Calculated properties

Task: estimate the r²SCAN on HSE06 geometries result for H<sub>i</sub>–Zr<sub>Al</sub> in alpha-Al<sub>2</sub>O<sub>3</sub> (charge +1, spin 1/2, about C1 symmetry) (remark: this charge is never the stable one).
Answer: total aluminum spin population 0.01 electrons, total hydrogen spin population 0.53 electrons, total oxygen spin population 0.35 electrons and total zirconium spin population 0.11 electrons

Task: estimate the DFT-HSE06 result for a Na<sub>Al</sub> center in wurtzite AlN (space group P6<sub>3</sub>mc, No. 186) (charge +1, spin 3/2, about C3v symmetry).
Answer: total aluminum spin population -0.01 electrons, total nitrogen spin population 2.93 electrons and total sodium spin population 0.08 electrons

Q: What does DFT-HSE06 give for N<sub>O</sub>–Al<sub>Hf</sub> in ordered Hf<sub>0.5</sub>Zr<sub>0.5</sub>O<sub>2</sub> (space group Pc, No. 7) (polar orthorhombic phase, Hf and Zr in alternate (001) planes, charge +1, spin 1/2, on the O site with 2 Hf and 1 Zr at a mean 2.11 Å, about C1 symmetry)?
A: The total aluminum spin population is 0.00 electrons, the total hafnium spin population is 0.01 electrons, the total nitrogen spin population is 0.81 electrons, the total oxygen spin population is 0.18 electrons and the total zirconium spin population is 0.00 electrons.

Task: estimate the r²SCAN on HSE06 geometries result for V<sub>O</sub>–Al<sub>La</sub> in A-La<sub>2</sub>O<sub>3</sub> (charge +1, spin 1/2, on the O site with 6 La at a mean 2.73 Å, about Cs symmetry).
Answer: total aluminum spin population 0.01 electrons, total lanthanum spin population 0.72 electrons and total oxygen spin population 0.28 electrons

Q: What does r²SCAN on HSE06 geometries give for N<sub>O</sub>–Al<sub>Si</sub> in HfSiO<sub>4</sub> (space group I4<sub>1</sub>/amd, No. 141) (charge +1, spin 1/2, about C1 symmetry) (remark: this charge is never the stable one)?
A: The total aluminum spin population is 0.00 electrons, the total hafnium spin population is -0.01 electrons, the total nitrogen spin population is 0.81 electrons, the total oxygen spin population is 0.18 electrons and the total silicon spin population is 0.01 electrons.

Q: What does r²SCAN on HSE06 geometries give for Al<sub>Hf</sub>–Al<sub>Hf</sub> in HfO<sub>2</sub> (space group Pca2<sub>1</sub>, No. 29) (charge -1, spin 1/2, about C1 symmetry) (remark: this charge is never the stable one; the electron may be partly the host's own)?
A: The total aluminum spin population is -0.01 electrons, the total hafnium spin population is -0.01 electrons and the total oxygen spin population is 1.02 electrons.

Q: What does PBEsol on HSE06 geometries give for Al on Zr's site next to F on O's site in monoclinic ZrO2 (space group P21/c) (charge +1, spin 1/2, on the O site with 3 Zr at a mean 2.09 Å, about C1 symmetry) (remark: a lower, rearranged state exists)?
A: The total aluminum spin population is 0.00 electrons, the total fluorine spin population is 0.00 electrons, the total oxygen spin population is 1.02 electrons and the total zirconium spin population is -0.02 electrons.

Task: estimate the PBEsol on HSE06 geometries result for an Al<sub>Si</sub> center in ZrSiO<sub>4</sub> (space group I4<sub>1</sub>/amd, No. 141) (charge 0, spin 1/2, about Cs symmetry) (remark: a lower, rearranged state exists).
Answer: total aluminum spin population -0.01 electrons, total oxygen spin population 1.04 electrons, total silicon spin population -0.01 electrons and total zirconium spin population -0.03 electrons

Q: What does DFT-HSE06 give for Be<sub>Si</sub>–Al<sub>Si</sub> in 4H-SiC (4H polytype, charge 0, spin 1/2, on the hexagonal site of Si and the quasi-cubic site of Si, about Cs symmetry) (remark: the ground state is unsure; may be spin-contaminated)?
A: The total aluminum spin population is -0.03 electrons, the total beryllium spin population is 0.11 electrons, the total carbon spin population is 0.88 electrons and the total silicon spin population is 0.04 electrons.

Q: What does DFT-HSE06 give for Al on Ge's site next to F on O's site in alpha-quartz GeO2 (space group P3121) (charge -1, spin 1/2, about C1 symmetry) (remark: this charge is never the stable one)?
A: The total aluminum spin population is 0.00 electrons, the total fluorine spin population is 0.12 electrons, the total germanium spin population is 0.51 electrons and the total oxygen spin population is 0.37 electrons.

Q: What does r²SCAN on HSE06 geometries give for N<sub>O</sub>–Al<sub>Sn</sub> in rutile SnO<sub>2</sub> (space group P4<sub>2</sub>/mnm, No. 136) (charge -1, spin 1/2, about C2v symmetry)?
A: The total aluminum spin population is -0.01 electrons, the total nitrogen spin population is 0.92 electrons, the total oxygen spin population is 0.10 electrons and the total tin spin population is -0.01 electrons.

Task: estimate the r²SCAN on HSE06 geometries result for Al on Si's site next to S on O's site in α-quartz SiO2 (space group P3221) (charge +2, spin 1/2, about C1 symmetry).
Answer: total aluminum spin population 0.00 electrons, total oxygen spin population 0.29 electrons, total sulfur spin population 0.71 electrons and total silicon spin population 0.00 electrons

Q: What does DD-PBE0 on HSE06 geometries give for Al on C's site next to Mg on C's site in C (space group Fd-3m) (charge 0, spin 1/2, about Cs symmetry)?
A: The total aluminum spin population is 0.04 electrons, the total carbon spin population is 0.95 electrons and the total magnesium spin population is 0.01 electrons.